r2SCAN+rVV10 shifted to the HSE06 gap predicts that triclinic C8H5FeNO2S (space group P-1) has a 589 nm refractive index along an indicatrix axis inclined at 41° to b of 1.74, a refractive index n at 31° from [100] (λ = 589 nm) of 1.89 and a principal index of refraction at λ = 589 nm with vibration direction 39° from c of 1.98.
r2SCAN shifted to the HSE06 gap gives HfO2 (space group Pbca) a real part of the refractive index for E ∥ a at 589 nm of 2.10, a RI at 589 nm (along b) of 2.06 and a refractive index for 589 nm light polarised parallel to the c-axis of 2.13. Measurements on HfO2 (phase not stated) find a refractive index of 1.95 (infrared).
r2SCAN+rVV10 shifted to the HSE06 gap gives CsLiScBr5 (space group C2/c) a principal index of refraction at λ = 589 nm with vibration direction 24° from c of 1.85, a refractive index n at 43° from [100] (λ = 589 nm) of 1.86 and a RI at 589 nm (along b) of 1.86.
r2SCAN+rVV10 shifted to the HSE06 gap predicts that monoclinic Tm(OH)2Cl (space group P21/m) has a 589 nm index of refraction with vibration direction approximately normal to (100) of 1.78, a RI at 589 nm (along b) of 1.84 and a principal index of refraction at λ = 589 nm with vibration direction 6° from c of 1.85.
r2SCAN shifted to the HSE06 gap + SOC gives monoclinic Cs2TlYCl6 (space group P21/c) a refractive index n at 10° from [100] (λ = 589 nm) of 1.76, a principal index of refraction at λ = 589 nm with vibration direction 44° from c of 1.77 and a RI at 589 nm (along b) of 1.77.
r2SCAN shifted to the HSE06 gap predicts that Dion–Jacobson RbCa2Ta3O10 has an ordinary index n_o at 589 nm (E ⊥ c) of 1.96 and a refractive index for 589 nm light polarised parallel to the c-axis of 2.01.
r2SCAN shifted to the HSE06 gap predicts that orthorhombic NaEuSiO4 (space group Pnma) has a real part of the refractive index for E ∥ a at 589 nm of 1.77, a RI at 589 nm (along b) of 1.73 and a refractive index for 589 nm light polarised parallel to the c-axis of 1.69.
r2SCAN+rVV10 shifted to the HSE06 gap predicts that triclinic C26H20N2O2S4 (space group P-1) has a 589 nm refractive index along an indicatrix axis inclined at 27° to b of 1.57, a refractive index n at 30° from [100] (λ = 589 nm) of 2.41 and a principal index of refraction at λ = 589 nm with vibration direction 24° from c of 3.65.
r2SCAN+rVV10 shifted to the HSE06 gap gives orthorhombic CsAuP (space group Cmce) a real part of the refractive index for E ∥ a at 589 nm of 3.62, a RI at 589 nm (along b) of 2.62 and a refractive index for 589 nm light polarised parallel to the c-axis of 3.30.
r2SCAN+U shifted to the HSE06 gap predicts that Ni2Fe3V(PO4)6 (space group R3) has an ordinary index n_o at 589 nm (E ⊥ c) of 2.07 and a refractive index for 589 nm light polarised parallel to the c-axis of 2.03.
r2SCAN+U+rVV10 shifted to the HSE06 gap predicts that triclinic CoClF2 (space group P-1) has a principal refractive index at 589 nm (axis nearly normal to the ab plane) of 1.51, a refractive index n at 12° from [100] (λ = 589 nm) of 1.57 and a 589 nm refractive index along an indicatrix axis inclined at 14° to b of 1.78.
r2SCAN shifted to the HSE06 gap predicts that niocalite (Ca7NbSi4O17F) has a RI at 589 nm (along b) of 1.72, a principal refractive index at 589 nm (axis nearly normal to the ab plane) of 1.73 and a refractive index n at 3° from [100] (λ = 589 nm) of 1.74.